Relaxed structures from a DFT study of Sn on Ge's site next to a vacancy of Si in SiGe (F-43m)

They can include metastable forms and reference structures, such as a clean host or a free molecule. Learned potentials proposed many of the starting structures, and made any amorphous part.

A periodic cell (Ge255Si255Sn, charge -2), relaxed in r2SCAN:
511
Lattice="0 0 22.1869 -22.1869 0 0 0 -22.1869 0" pbc="T T T"
Ge -22.153 -19.43 0.034
Ge -16.627 -19.426 0.016
Ge -5.543 -19.414 0.001
Ge -19.386 -16.668 0.038
Ge -13.858 -16.643 0.003
Ge -8.316 -16.64 -0.002
Ge -2.756 -16.65 0.013
Ge -22.172 -13.881 0.015
Ge -16.624 -13.902 0.035
Ge -11.09 -13.866 0
Ge -5.537 -13.871 0.004
Ge -19.404 -11.111 0.014
Ge -13.864 -11.094 0
Ge -8.316 -11.094 0.001
Ge -2.766 -11.101 0.006
Ge -22.182 -8.329 0.005
Ge -16.639 -8.323 0.002
Ge -11.092 -8.319 -0.002
Ge -5.544 -8.323 0.001
Ge -19.414 -5.55 -0.001
Ge -2.772 -5.551 0.001
Ge -5.547 -2.774 -0.002
Ge 0 -2.776 0
Ge -19.41 -0.008 0.004
Ge -13.867 0 0.006
Ge -2.772 -0.002 0
Si -20.75 -20.807 1.437
Si -15.245 -20.809 1.409
Si -9.692 -20.802 1.37
Si -4.156 -20.801 1.389
Si -17.996 -18.059 1.44
Si -12.461 -18.029 1.369
Si -6.931 -18.027 1.387
Si -1.364 -18.037 1.404
Si -20.782 -15.272 1.405
Si -15.246 -15.306 1.439
Si -9.703 -15.254 1.386
Si -4.148 -15.26 1.392
Si -18.017 -12.504 1.405
Si -12.48 -12.481 1.386
Si -6.927 -12.482 1.388
Si -1.377 -12.49 1.393
Si -20.794 -9.719 1.393
Si -15.253 -9.711 1.389
Si -9.706 -9.706 1.385
Si -4.156 -9.711 1.387
Si -18.026 -6.936 1.388
Si -12.48 -6.933 1.385
Si -6.933 -6.934 1.384
Si -1.385 -6.94 1.388
Si -20.8 -4.164 1.387
Si -15.252 -4.173 1.371
Si -9.707 -4.16 1.383
Si -4.161 -4.162 1.385
Si -18.024 -1.405 1.37
Si -12.476 -1.391 1.384
Si -6.933 -1.387 1.384
Si -1.386 -1.387 1.387
Ge -11.074 -22.183 2.753
Ge -13.824 -19.406 2.76
Ge -8.323 -19.41 2.771
Ge -2.766 -19.419 2.78
Ge -22.149 -16.668 2.801
Ge -11.089 -16.637 2.771
Ge -5.542 -16.642 2.775
Ge -19.385 -13.906 2.802
Ge -13.859 -13.871 2.777
Ge -8.316 -13.865 2.773
Ge -2.756 -13.88 2.783
Ge -22.173 -11.111 2.783
Ge -16.635 -11.101 2.78
Ge -11.092 -11.092 2.773
Ge -5.539 -11.098 2.776
Ge -19.412 -8.324 2.775
Ge -13.868 -8.319 2.774
Ge -8.318 -8.32 2.773
Ge -2.768 -8.328 2.777
Ge -0.001 -5.55 2.774
Ge -16.643 -5.543 2.772
Ge -11.094 -5.544 2.773
Ge -5.547 -5.549 2.773
Ge -19.416 -2.776 2.771
Ge -13.871 -2.79 2.754
Ge -8.322 -2.773 2.773
Ge -2.775 -2.774 2.773
Ge -22.183 -0.008 2.777
Ge -16.648 -0.04 2.762
Ge -5.548 0.001 2.774
Ge -19.317 -19.47 2.87
Ge -16.583 -16.74 2.873
Si -12.474 -20.829 4.133
Si -15.225 -1.389 4.136
Si -6.938 -20.799 4.158
Si -1.377 -20.804 4.167
Si -20.747 -18.059 4.191
Si -9.716 -18.031 4.163
Si -4.156 -18.03 4.162
Si -17.995 -15.309 4.192
Si -6.931 -15.254 4.16
Si -1.364 -15.271 4.17
Si -12.462 -15.238 4.163
Si -20.782 -12.504 4.17
Si -15.25 -12.49 4.167
Si -9.698 -12.471 4.16
Si -4.15 -12.488 4.162
Si -18.024 -9.711 4.163
Si -12.481 -9.706 4.16
Si -6.928 -9.706 4.159
Si -1.378 -9.717 4.162
Si -20.799 -6.936 4.161
Si -15.255 -6.929 4.158
Si -9.708 -6.931 4.157
Si -4.161 -6.939 4.159
Si -18.023 -4.15 4.164
Si -12.484 -4.153 4.152
Si -6.935 -4.159 4.157
Si -1.396 -4.169 4.16
Si -20.817 -1.405 4.163
Si -9.713 -1.383 4.151
Si -4.161 -1.386 4.16
Si -17.9 -20.869 4.287
Si -15.179 -18.159 4.29
Ge -8.333 -22.178 5.543
Ge -14.035 -22.016 5.509
Ge -11.123 -19.406 5.539
Ge -5.549 -19.413 5.547
Ge -13.825 -16.63 5.541
Ge -8.323 -16.638 5.543
Ge -11.078 -13.854 5.546
Ge -5.543 -13.868 5.548
Ge -13.865 -11.095 5.549
Ge -8.315 -11.086 5.547
Ge -16.64 -8.318 5.547
Ge -11.097 -8.314 5.546
Ge -5.55 -8.317 5.548
Ge 0.001 -8.323 5.548
Ge -2.781 -5.552 5.547
Ge -19.415 -5.543 5.544
Ge -13.875 -5.533 5.543
Ge -8.339 -5.527 5.545
Ge -5.552 -2.77 5.546
Ge -0.013 -2.788 5.546
Ge -16.648 -2.742 5.539
Ge -11.152 -2.714 5.543
Ge -19.425 -0.04 5.539
Ge -2.772 -0.001 5.549
Ge -22.171 -19.426 5.56
Ge -19.314 -16.74 5.604
Ge -2.766 -16.647 5.552
Ge -22.152 -13.902 5.563
Ge -16.627 -13.883 5.56
Ge -19.407 -11.101 5.552
Ge -2.762 -11.104 5.551
Sn -16.056 -20 6.131
Si -20.778 -20.809 6.942
Si -9.73 -20.787 6.919
Si -4.161 -20.8 6.933
Si -6.938 -18.025 6.931
Si -1.378 -18.034 6.937
Si -20.748 -15.306 6.941
Si -15.246 -15.278 6.942
Si -4.157 -15.256 6.934
Si -9.694 -15.238 6.935
Si -18.02 -12.49 6.937
Si -12.479 -12.482 6.936
Si -6.927 -12.473 6.933
Si -1.369 -12.498 6.935
Si -20.798 -9.711 6.934
Si -15.254 -9.706 6.933
Si -9.71 -9.702 6.931
Si -4.158 -9.709 6.932
Si -18.029 -6.929 6.932
Si -12.489 -6.923 6.927
Si -6.946 -6.922 6.928
Si -1.394 -6.941 6.933
Si -20.816 -4.173 6.936
Si -4.166 -4.158 6.931
Si -15.268 -4.137 6.92
Si -9.744 -4.122 6.915
Si -6.944 -1.379 6.927
Si -1.386 -1.389 6.936
Si -12.594 -1.272 6.864
Si -17.897 -18.159 7.008
Si -12.477 -18.005 6.964
Si -18.052 -1.389 6.962
Ge -16.678 -22.016 8.153
Ge -14.034 -19.386 8.153
Ge -11.157 -22.152 8.286
Ge -5.553 -22.184 8.317
Ge -8.333 -19.41 8.312
Ge -2.772 -19.415 8.322
Ge -22.184 -16.643 8.329
Ge -11.077 -16.622 8.315
Ge -5.548 -16.64 8.319
Ge -19.41 -13.871 8.329
Ge -13.867 -13.873 8.32
Ge -8.31 -13.856 8.32
Ge -2.773 -13.866 8.323
Ge -16.638 -11.095 8.322
Ge -11.095 -11.089 8.32
Ge -5.547 -11.086 8.321
Ge 0 -11.094 8.323
Ge -19.413 -8.319 8.319
Ge -13.87 -8.313 8.317
Ge -8.33 -8.307 8.318
Ge -2.781 -8.32 8.321
Ge -0.011 -5.557 8.32
Ge -16.644 -5.533 8.312
Ge -11.114 -5.519 8.31
Ge -5.559 -5.537 8.318
Ge -19.433 -2.79 8.316
Ge -8.347 -2.753 8.31
Ge -2.778 -2.772 8.32
Ge -13.902 -2.707 8.285
Ge -22.181 0 8.321
Ge -19.427 -19.406 8.363
Ge -16.646 -16.63 8.362
Si -12.59 -20.731 9.597
Si -15.323 -1.272 9.593
Si -18.054 -20.829 9.713
Si -6.944 -20.794 9.699
Si -1.386 -20.803 9.709
Si -20.818 -18.029 9.726
Si -15.223 -18.005 9.71
Si -9.714 -18.019 9.703
Si -4.162 -18.027 9.706
Si -12.477 -15.253 9.71
Si -6.934 -15.252 9.707
Si -1.387 -15.253 9.707
Si -18.024 -15.238 9.725
Si -20.801 -12.481 9.707
Si -15.251 -12.482 9.708
Si -9.706 -12.475 9.706
Si -4.162 -12.477 9.707
Si -18.027 -9.706 9.706
Si -12.483 -9.701 9.704
Si -6.94 -9.697 9.703
Si -1.39 -9.706 9.707
Si -20.803 -6.933 9.707
Si -15.26 -6.923 9.698
Si -9.723 -6.913 9.695
Si -4.17 -6.928 9.703
Si -18.036 -4.153 9.703
Si -1.392 -4.162 9.707
Si -12.513 -4.114 9.674
Si -6.954 -4.144 9.696
Si -20.803 -1.391 9.711
Si -9.751 -1.354 9.675
Si -4.167 -1.384 9.704
Ge -13.901 -22.152 11.03
Ge -11.15 -19.411 11.037
Ge -16.644 -2.714 11.036
Ge -19.434 -22.183 11.113
Ge -8.347 -22.176 11.074
Ge -16.648 -19.406 11.064
Ge -5.553 -19.412 11.09
Ge -0.014 -19.413 11.11
Ge -19.417 -16.637 11.098
Ge -13.872 -16.622 11.111
Ge -8.323 -16.64 11.093
Ge -2.775 -16.639 11.095
Ge -16.641 -13.854 11.109
Ge -11.094 -13.862 11.093
Ge -5.548 -13.864 11.094
Ge 0 -13.866 11.097
Ge -19.414 -11.092 11.095
Ge -13.868 -11.089 11.092
Ge -8.323 -11.085 11.092
Ge -2.775 -11.092 11.096
Ge -16.641 -8.314 11.09
Ge -11.101 -8.306 11.086
Ge -5.553 -8.314 11.092
Ge -0.002 -8.319 11.095
Ge -19.414 -5.544 11.093
Ge -13.877 -5.519 11.073
Ge -8.332 -5.534 11.086
Ge -2.782 -5.544 11.092
Ge -11.114 -2.752 11.073
Ge -5.561 -2.766 11.087
Ge -0.006 -2.773 11.094
Ge -2.778 0.001 11.093
Si -9.743 -20.782 12.444
Si -15.272 -4.122 12.443
Si -12.512 -1.354 12.436
Si -20.818 -20.802 12.495
Si -15.268 -20.787 12.457
Si -4.166 -20.798 12.478
Si -18.024 -18.031 12.471
Si -12.484 -18.019 12.473
Si -6.936 -18.024 12.479
Si -1.397 -18.027 12.49
Si -20.801 -15.254 12.484
Si -9.708 -15.251 12.479
Si -4.161 -15.252 12.482
Si -15.252 -15.238 12.493
Si -18.027 -12.471 12.489
Si -12.481 -12.475 12.481
Si -6.936 -12.475 12.478
Si -1.387 -12.48 12.483
Si -20.802 -9.706 12.482
Si -15.256 -9.702 12.478
Si -9.713 -9.696 12.474
Si -4.164 -9.703 12.479
Si -18.03 -6.931 12.479
Si -12.492 -6.913 12.464
Si -6.943 -6.924 12.473
Si -1.392 -6.931 12.479
Si -20.804 -4.16 12.48
Si -4.171 -4.155 12.475
Si -9.725 -4.143 12.463
Si -18.036 -1.383 12.474
Si -6.953 -1.376 12.465
Si -1.392 -1.387 12.482
Ge -11.113 -22.176 13.84
Ge -8.339 -19.413 13.848
Ge -16.642 -5.527 13.848
Ge -13.877 -2.753 13.84
Ge -16.644 -22.178 13.854
Ge -5.559 -22.184 13.858
Ge -19.416 -19.41 13.865
Ge -13.875 -19.41 13.854
Ge -2.782 -19.413 13.873
Ge -16.644 -16.638 13.864
Ge -11.094 -16.64 13.865
Ge -5.548 -16.64 13.869
Ge -0.002 -16.64 13.871
Ge -19.414 -13.865 13.871
Ge -13.868 -13.856 13.877
Ge -8.321 -13.863 13.866
Ge -2.773 -13.867 13.871
Ge -16.64 -11.086 13.872
Ge -11.095 -11.085 13.864
Ge -5.548 -11.091 13.867
Ge 0.001 -11.094 13.871
Ge -19.414 -8.32 13.869
Ge -13.87 -8.307 13.857
Ge -8.325 -8.313 13.863
Ge -2.776 -8.319 13.867
Ge -11.101 -5.534 13.855
Ge -5.554 -5.542 13.863
Ge -0.004 -5.546 13.866
Ge -19.414 -2.773 13.866
Ge -8.332 -2.766 13.855
Ge -2.782 -2.772 13.865
Ge -0.012 0 13.878
Si -18.029 -20.799 15.249
Si -12.489 -20.794 15.243
Si -6.945 -20.795 15.242
Si -15.256 -18.025 15.249
Si -12.484 -9.697 15.247
Si -15.259 -6.922 15.241
Si -9.714 -6.924 15.244
Si -6.943 -4.153 15.244
Si -12.491 -4.144 15.233
Si -15.26 -1.379 15.243
Si -9.722 -1.376 15.234
Si -4.169 -1.383 15.248
Si -1.395 -20.8 15.261
Si -20.8 -18.027 15.256
Si -9.708 -18.024 15.251
Si -4.162 -18.025 15.259
Si -18.027 -15.254 15.256
Si -12.48 -15.252 15.253
Si -6.934 -15.251 15.253
Si -1.385 -15.255 15.26
Si -20.799 -12.482 15.26
Si -15.254 -12.473 15.261
Si -9.709 -12.475 15.251
Si -4.16 -12.479 15.255
Si -18.028 -9.706 15.259
Si -6.937 -9.702 15.25
Si -1.388 -9.707 15.255
Si -20.804 -6.934 15.254
Si -4.165 -6.93 15.25
Si -18.03 -4.159 15.252
Si -1.392 -4.159 15.252
Si -20.803 -1.387 15.254
Ge -13.87 -22.184 16.634
Ge -8.329 -22.184 16.628
Ge -16.64 -19.413 16.638
Ge -11.097 -19.412 16.634
Ge -5.55 -19.415 16.637
Ge 0.001 -19.414 16.644
Ge -19.412 -16.642 16.645
Ge -13.868 -16.64 16.639
Ge -8.318 -16.64 16.64
Ge -2.769 -16.643 16.648
Ge -22.183 -13.871 16.65
Ge -16.639 -13.868 16.644
Ge -11.093 -13.864 16.639
Ge -5.544 -13.867 16.643
Ge -19.411 -11.098 16.648
Ge -13.866 -11.086 16.64
Ge -8.32 -11.091 16.639
Ge -2.772 -11.095 16.644
Ge -16.639 -8.317 16.637
Ge -11.095 -8.314 16.634
Ge -5.548 -8.319 16.639
Ge 0 -8.323 16.643
Ge -19.414 -5.549 16.64
Ge -13.869 -5.537 16.628
Ge -8.324 -5.542 16.633
Ge -2.776 -5.547 16.639
Ge -16.641 -2.77 16.635
Ge -11.1 -2.766 16.626
Ge -5.553 -2.772 16.634
Ge -0.002 -2.774 16.64
Ge -19.414 0.001 16.639
Ge -2.781 -0.001 16.641
Si -20.798 -20.801 18.031
Si -15.254 -20.8 18.026
Si -9.709 -20.798 18.021
Si -4.158 -20.798 18.029
Si -18.025 -18.03 18.031
Si -12.481 -18.027 18.026
Si -6.928 -18.026 18.025
Si -1.379 -18.029 18.037
Si -20.795 -15.26 18.039
Si -15.253 -15.256 18.03
Si -9.706 -15.252 18.026
Si -4.156 -15.254 18.031
Si -18.025 -12.488 18.037
Si -12.48 -12.477 18.025
Si -6.932 -12.479 18.027
Si -1.384 -12.483 18.032
Si -20.8 -9.711 18.032
Si -15.255 -9.709 18.029
Si -9.708 -9.703 18.023
Si -4.16 -9.707 18.027
Si -18.028 -6.939 18.026
Si -12.484 -6.928 18.017
Si -6.937 -6.93 18.022
Si -1.388 -6.935 18.027
Si -20.802 -4.162 18.027
Si -15.256 -4.158 18.022
Si -9.712 -4.155 18.016
Si -4.164 -4.159 18.023
Si -18.027 -1.386 18.026
Si -12.483 -1.384 18.02
Si -6.939 -1.383 18.018
Si -1.39 -1.387 18.026
Ge -19.407 -19.419 19.421
Ge -13.865 -19.415 19.415
Ge -8.314 -19.413 19.405
Ge -2.763 -19.418 19.424
Ge -22.174 -16.65 19.431
Ge -16.635 -16.647 19.421
Ge -11.092 -16.639 19.412
Ge -5.539 -16.643 19.418
Ge -19.404 -13.88 19.431
Ge -13.864 -13.866 19.414
Ge -8.316 -13.867 19.415
Ge -2.766 -13.872 19.421
Ge -22.181 -11.101 19.421
Ge -16.636 -11.104 19.425
Ge -11.091 -11.092 19.412
Ge -5.543 -11.095 19.416
Ge -19.411 -8.328 19.419
Ge -13.866 -8.32 19.407
Ge -8.32 -8.319 19.411
Ge -2.771 -8.323 19.416
Ge -16.64 -5.552 19.406
Ge 0.001 -5.551 19.415
Ge -11.095 -5.544 19.405
Ge -5.548 -5.547 19.411
Ge -19.414 -2.774 19.412
Ge -13.867 -2.772 19.41
Ge -8.322 -2.772 19.405
Ge -2.774 -2.776 19.413
Ge -16.638 -0.001 19.416
Ge -11.094 0.001 19.409
Ge -5.546 -0.001 19.406
Ge 0 -0.002 19.415
Si -18.02 -20.804 20.81
Si -12.478 -20.803 20.801
Si -6.926 -20.8 20.792
Si -1.37 -20.801 20.817
Si -20.783 -18.037 20.823
Si -15.25 -18.034 20.809
Si -9.697 -18.027 20.79
Si -4.15 -18.029 20.808
Si -18.018 -15.271 20.823
Si -12.48 -15.253 20.8
Si -6.927 -15.255 20.802
Si -1.377 -15.26 20.81
Si -20.794 -12.49 20.811
Si -15.252 -12.498 20.818
Si -9.704 -12.48 20.8
Si -4.155 -12.483 20.803
Si -18.025 -9.717 20.809
Si -12.48 -9.706 20.797
Si -6.932 -9.707 20.799
Si -1.384 -9.712 20.804
Si -20.799 -6.94 20.802
Si -15.254 -6.941 20.793
Si -9.708 -6.931 20.795
Si -4.16 -6.935 20.799
Si -18.027 -4.169 20.791
Si -12.48 -4.162 20.795
Si -6.936 -4.159 20.795
Si -1.387 -4.163 20.8
Si -20.8 -1.387 20.801
Si -15.251 -1.389 20.801
Si -9.705 -1.387 20.795
Si -4.161 -1.387 20.797
Ge -11.077 -19.413 22.173
Ge -13.867 -5.557 22.176
Ge -8.321 -5.546 22.183
Ge -16.641 -2.788 22.174
Ge -11.093 -2.773 22.181
Ge -8.309 0 22.175
